Simulation summary

Within LAK on r²SCAN geometries, an In atom (bonded to 6 O at 2.05 to 2.42 Å) in amorphous In-Ga oxide (In:Ga = 3:1) (defect-free, quenched sample 3) (remark: such values missed their lab check, which had only other elements; a learned potential made the glass) is found to have a ¹¹⁵In NQCC (C_Q) of -356 MHz. An In atom (bonded to 5 O and 1 H; to 6 O without the defect; 2.14 Å from the defect) at an O vacancy holding two H (charge +2; as one H on metal and a hydroxyl; the missing O was bonded to 2 In and 1 Ga; nearest metals Ga at 1.8 Å, In at 2.1 Å, In at 3.0 Å, Ga at 3.7 Å and Ga at 3.7 Å) in glassy InGaZnO4 was studied in LAK on r²SCAN geometries (remark: such values missed their lab check, which had only other elements; a learned potential made the glass), where its ¹¹⁵In NQCC (C_Q) equals -302 MHz. Within LAK on r²SCAN geometries, an In atom (bonded to 6 O; 3.76 Å from the defect) at interstitial H (charge -1; as H on metal; nearest metals Zn at 1.7 Å, In at 2.0 Å, In at 3.0 Å, Zn at 3.1 Å and In at 3.5 Å) in amorphous multicomponent oxide with In, Ga and Zn cations in a mole ratio of 5:1:3 (remark: such values missed their lab check, which had only other elements; a learned potential made the glass; usually not the lowest form at this charge) is found to have a ¹¹⁵In NQCC (C_Q) of 217 MHz. Within LAK on r²SCAN geometries, an In atom (bonded to 4 O; 3.52 Å from the defect) at an O vacancy (charge 0; the missing O was bonded to 3 In and 1 Zn; nearest metals Zn at 1.7 Å, In at 2.1 Å, In at 2.1 Å, In at 2.6 Å and In at 3.5 Å) in amorphous In-Ga-Zn oxide (In:Ga:Zn = 2:1:1) (remark: such values missed their lab check, which had only other elements; a learned potential made the glass) is found to have a ¹¹⁵In NQCC (C_Q) of 263 MHz.